{"compound": "Cr–Cu pair (neutral atoms, isolated)", "system": "lowest electronic state found, head-on collision, vs. center-of-mass energy", "method": "scalar-relativistic LDA", "remark": "not checked against measurements", "r_min(E = 1000 eV) [Å]": 0.520, "r_min(E = 3000 eV) [Å]": 0.3642}